Computed values

MgHfRhIn in P4mm, no. 99 by r²SCAN -> states at the Fermi level 0.33 per eV per atom
La<sub>2</sub>PtAu in P2<sub>1</sub>/m, no. 11 by r²SCAN -> states at the Fermi level 0.76 per eV per atom
Sr<sub>2</sub>Pd<sub>4</sub>Al<sub>5</sub> in Pnma, no. 62 by r²SCAN -> states at the Fermi level 0.33 per eV per atom
Sc<sub>5</sub>Cu<sub>2</sub>Al<sub>4</sub> in Pbam, no. 55 by r²SCAN -> states at the Fermi level 0.58 per eV per atom
V5Cr4Ru in P4/mmm by r²SCAN -> states at the Fermi level 0.69 per eV per atom
Y<sub>4</sub>Ru<sub>3</sub>Au in P4/mmm, no. 123 by r²SCAN -> states at the Fermi level 0.42 per eV per atom
V<sub>3</sub>P in P4<sub>2</sub>/n, no. 86 by r²SCAN -> states at the Fermi level 0.64 per eV per atom
Sr<sub>3</sub>Ca<sub>2</sub>Pt<sub>2</sub> in C2/c, no. 15 by r²SCAN -> states at the Fermi level 0.52 per eV per atom
CoO<sub>2</sub> in Pbcn, no. 60 by r²SCAN+U -> states at the Fermi level 0.11 per eV per atom
CaCr2Al9 in P6/mmm by r²SCAN -> states at the Fermi level 0.32 per eV per atom
ThCo<sub>2</sub>Si<sub>2</sub> in I4/mmm, no. 139 by r²SCAN -> states at the Fermi level 0.52 per eV per atom
Cs<sub>2</sub>Au<sub>3</sub>H<sub>6</sub> in C2/m, no. 12 by r²SCAN -> states at the Fermi level 0.044 per eV per atom
ScTiCu<sub>4</sub>ZnGa in P4/mmm, no. 123 by r²SCAN -> states at the Fermi level 0.34 per eV per atom
TiAlGe in P4/nmm, no. 129 by r²SCAN -> states at the Fermi level 0.49 per eV per atom
Nb<sub>2</sub>Co<sub>3</sub>Pt<sub>2</sub> in C2/m, no. 12 by r²SCAN -> states at the Fermi level 0.65 per eV per atom
La<sub>4</sub>Ga<sub>2</sub>O in I4/mmm, no. 139 by r²SCAN -> states at the Fermi level 0.58 per eV per atom
Ti<sub>4</sub>Nb<sub>2</sub>Sn<sub>3</sub>C<sub>3</sub> in C2/c, no. 15 by r²SCAN -> states at the Fermi level 0.49 per eV per atom
rock-salt InAs in Fm-3m by r²SCAN -> states at the Fermi level 0.58 per eV per atom
CoNiAs in Amm2, no. 38 by r²SCAN -> states at the Fermi level 0.34 per eV per atom
Rh3Pt in C2/m by r²SCAN -> states at the Fermi level 1.40 per eV per atom
Ti6Be23 in Fm-3m by r²SCAN -> states at the Fermi level 0.29 per eV per atom
ScSi<sub>2</sub> in C2/m, no. 12 by r²SCAN -> states at the Fermi level 0.25 per eV per atom
ZrTaNb<sub>2</sub> in Fm-3m, no. 225 by r²SCAN -> states at the Fermi level 1.68 per eV per atom
Mg<sub>6</sub>InSn<sub>2</sub> in Immm, no. 71 by r²SCAN -> states at the Fermi level 0.43 per eV per atom